Calculated properties

| compound | case | method | remark | result |
|---|---|---|---|---|
| Si(100)-(2×1):H, one H per surface dimer atom | reaction Si-H* + Ru(EtCp)(dmpd) → Si-Ru(EtCp)* + Hdmpd (ligand exchange on a hydrogen-ended surface; dmpd = 2,4-dimethylpentadienyl), 1.18 nm² cell | rev-vdW-DF2//r2SCAN+rVV10 | not checked against measurements | reactant adsorption energy (negative if bound) -0.57 eV; energy change on going from the separated reactants to the separated products 0.92 eV; E(separated products, best site found) − E(separated reactants) 0.85 eV; reaction energy ΔE, separated reactants → adsorbed products (before desorption) -0.57 eV; product desorption energy 1.50 eV |
| amorphous SiO₂ surface with 4.1 OH nm⁻² | etch step (*O)2SiF(OH) + HF(g) → (*O)SiF2(OH) + *OH (HF breaking the Si-O back bond), at a site where one Si atom starts bonded to F at 1.59, O at 1.59, O at 1.61, O at 1.63 Å, 1.45 nm² cell | RPBE//r2SCAN+rVV10 | not checked against measurements; one patch of a glass that a learned potential made; one site of one small amorphous model; the reference surface relaxed to a lower form; the surface is metastable, as it has a lower form | reactant adsorption energy before reaction (negative means binding) -0.29 eV; reaction energy with the separated reactants as the zero of energy 0.02 eV; minimum ΔE_rxn over the sites sampled (separated reactants → product) -0.55 eV |